Computed values

PtSe2, Cl substituting for Se in a sheet, 1 in 24 / DFT (PBEsol) / lattice parameter along the a axis: 3.699 Å / thickness d from the bottommost to the topmost atom: 2.652 Å / mean distance between the dopant and its 3 nearest neighbours: 2.544 Å / per-atom area change ΔA/A_0: -0.093 %
ordered In0.75Ga0.25Se in No. 6 / PBE+D3(BJ) / lattice parameter along the a axis: 6.884 Å / cell parameter along the b axis: 3.967 Å / unit-cell edge length c: 8.541 Å / volumetric mass density: 5.401 g/cm³ / average nearest-neighbor distance: 2.589 Å / angle β between the conventional lattice vectors a and c: 105.8 degrees